Calculated properties

With r2SCAN+rVV10, we obtain for β-phase Si3N4(0001) with 6.0 NH2 and 6.0 NH per nm² and 2.7 HF per nm² adsorbed on it (1.50 nm² supercell) (remark: from a provisional projection) a mean F-Si ICOHP for added F bonded to 1 Si of -8.46 eV and an avg. F-Si bond order from ICOBI, added F on 1 Si of 0.61.